Calculated properties

r2SCAN gives Pt4Ag [I4/m, no. 87] an average DOS within approximately ±0.4 eV of the Fermi level of 1.034 states/eV per atom, a shear modulus (VRH average) of 51.42 GPa, a VRH Young's modulus of 143.3 GPa, a c11 of 272.4 GPa, a c12 of 168.3 GPa and a c13 of 221.6 GPa.
OFR2 predicts that Ta3Si [I-4, no. 82] (remark: doubtful: it includes the strain energy of another functional's geometry) has an E_f of -0.41 eV per atom. Experiment gives Ta3Si (P42/n) a formation enthalpy of -154 kJ/mol (298 K).
HSE06 gives Ni substituting for Li in a sheet of LiH2N (12.5% Ni) (remark: doubtful) an electron affinity of 1.28 eV.
r2SCAN gives Cr substituting for Mo (15-fold site) in Mo3NiB3 [Cmcm] (1 in 18) a ΔE_sub of 0.65 eV.